Relaxed structures from a DFT study of an O vacancy holding one H in amorphous In-Ge oxide (In:Ge = 5:1)

They can include metastable forms and reference structures, such as a clean host or a free molecule. Learned potentials proposed many of the starting structures, and made any amorphous part.

A periodic cell (Ge10HIn50O94, charge +1), relaxed in HSE06:
155
Lattice="12.6658 0 0 0 12.6658 0 0 0 12.6658" pbc="T T T"
O 10.164 1.463 0.018
In 3.39 2.261 0.045
Ge 8.326 4.964 0.072
O 3.452 5.234 0.109
O 9.165 6.484 0.09
O 11.714 4.206 0.161
O 7.135 9.285 0.233
Ge 8.788 9.828 0.209
In 10.897 12.109 0.15
O 0.158 0.938 0.279
O 4.753 8.031 0.419
O 8.864 11.577 0.365
O 2.979 0.05 0.609
O 6.645 5.22 0.719
In 0.261 8.833 0.752
O 11.562 7.149 0.869
O 2.435 9.563 1.008
In 11.488 2.371 1.244
O 6.45 12.16 1.158
O 8.836 3.752 1.263
O 12.249 11.004 1.346
O 2.118 3.3 1.436
O 4.863 2.063 1.519
In 6.85 2.644 1.513
O 9.785 9.309 1.527
Ge 2.872 4.889 1.737
In 12.231 5.468 1.899
In 1.141 12.411 1.89
In 4.633 0.044 1.986
In 9.676 7.285 2.028
In 6.12 8.838 1.961
O 1.583 5.914 2.36
Ge 2.978 9.742 2.634
O 4.623 10.349 2.576
In 7.989 11.986 2.645
O 12.163 3.587 2.738
O 7.683 7.38 2.847
O 0.214 8.669 2.847
O 12.326 1.006 2.92
O 7.764 1.366 2.869
O 4.163 4.688 2.9
In 6.269 5.657 2.882
O 5.019 7.326 2.936
O 10.406 5.612 3.042
O 2.538 0.957 3.128
O 10.014 11.784 3.104
In 11.312 10.051 3.241
O 1.942 10.997 3.234
In 1.204 2.549 3.319
O 7.008 3.798 3.353
In 9.139 3.954 3.414
O 7.16 10.116 3.474
O 3.005 8.513 3.861
O 10.254 8.216 4.01
O 5.349 12.649 3.978
In 1.261 7.366 4.176
In 10.753 0.625 4.349
Ge 4.428 7.32 4.605
In 8.346 8.765 4.551
In 6.766 1.589 4.72
O 9.846 2.5 4.665
In 5.385 10.627 4.745
O 0.036 5.89 4.889
O 12.111 11.054 4.93
In 3.446 0.532 4.96
O 1.891 3.488 5.014
In 3.896 4.232 4.979
O 5.643 5.829 4.99
O 8.033 12.555 5.073
O 8.876 5.138 5.218
O 3.098 6.329 5.215
In 10.695 6.329 5.162
In 1.536 10.714 5.291
O 4.721 2.19 5.358
O 5.271 8.559 5.508
O 3.605 11.15 5.605
O 0.972 8.784 5.771
O 1.637 0.114 5.954
O 9.383 10.229 5.975
In 0.512 4.361 6.335
O 8.056 7.752 6.336
O 10.936 0.53 6.395
In 7.227 5.79 6.363
Ge 8.15 11.429 6.378
O 6.634 10.555 6.462
O 7.341 2.473 6.57
In 9.299 3.382 6.604
O 11.093 4.458 6.742
In 11.272 11.192 6.817
O 4.289 4.219 7.031
O 11.163 7.321 7.005
In 6.346 8.659 7.431
In 5.051 2.309 7.524
In 0.813 7.761 7.519
O 5.956 0.364 7.754
O 0.567 2.792 7.832
O 2.961 7.715 7.847
O 8.308 4.911 7.927
In 3.981 6.022 7.86
In 9.64 8.343 7.929
O 8.68 12.089 7.906
In 2.057 12.645 7.94
O 0.654 5.73 7.977
O 5.996 6.582 7.972
In 11.679 1.44 8.14
O 3.198 1.684 8.302
O 0.034 12.159 8.31
In 7.766 1.291 8.436
O 9.71 2.234 8.442
In 11.195 5.599 8.508
O 10.753 10.089 8.516
O 7.984 9.185 8.736
O 1.055 9.239 8.962
O 5.297 9.482 9.08
O 3.266 11.411 9.062
In 5.433 11.623 9.132
O 6.202 2.58 9.337
In 2.015 3.05 9.295
In 3.171 9.189 9.28
O 3.212 4.853 9.546
O 10.02 6.959 9.541
In 7.304 5.344 9.633
In 9.165 11.124 9.757
O 10.983 4.044 10.039
H 4.09 4.682 10
In 12.383 10.456 9.98
O 12.007 1.638 10.288
O 8.449 0.727 10.393
O 7.167 11.055 10.485
In 7.001 8.949 10.605
O 5.54 4.61 10.686
In 9.728 2.368 10.756
O 12.455 6.212 10.833
O 3.626 7.338 10.81
O 10.865 11.695 10.802
O 5.057 0.013 10.946
O 6.824 6.956 10.859
O 2.153 1.542 10.962
Ge 5.493 2.781 10.986
O 1.186 4.032 10.992
O 1.027 11.826 11.032
O 8.451 4.24 11.145
In 2.019 6.006 11.123
Ge 0.543 0.834 11.227
Ge 12.177 4.515 11.191
O 9.208 9.232 11.281
O 3.327 9.876 11.27
In 3.149 11.946 11.282
In 10.733 7.505 11.444
O 12.025 9.132 11.582
In 7.016 0.014 11.885
In 5.241 6.243 12.034
O 6.799 2.192 12.104
Ge 3.224 8.477 12.326
O 1.725 7.54 12.502
